Calculated properties

* gaseous RhH3(PF3)3: ωB97X-D3(BJ) dipole moment 0.99 D
* surface reaction CH3C(O)2CHC(CH3)O(ads) → acac(ads) + O(ads) on Ir(100), acac: acetylacetonate: rev-vdW-DF2 C-O distance in the transition state (breaking bond) 1.93 Å, magnitude of the transition state's imaginary frequency (rigid slab) 202 cm-1, net Bader charge on the adsorbate in the transition state -1.36 e, zero-point correction to the forward barrier -0.04 eV
* GaN, Sc atom occupying a Ga lattice site paired with a B atom occupying a Ga lattice site, charge +1, spin 1/2, about Cs symmetry, nucleus: Sc with 4 N at 2.05 to 2.16 Å, part of the defect, 3.17 Å from the atom with the most spin: r2SCAN on HSE06 geometries (remark: not checked against measurements) quadrupole coupling eQVzz/h of ⁴⁵Sc -11.4 MHz
* InAlP2 in P-4m2, Ni on Al's site, in the growth that favours it most, with chemical potentials relative to the elements of -0.66 eV for Ni and -1.19 eV for Al: r2SCAN with HSE06 band edges (remark: not checked against measurements) formation energy with Fermi level at valence band top (charge +1) 1.66 eV, formation energy with Fermi level at valence band top (charge 0) 1.86 eV, formation energy with Fermi level at valence band top (charge -1) 2.57 eV, formation energy with Fermi level at valence band top (charge -2) 4.31 eV, formation energy with Fermi level in mid gap 1.43 eV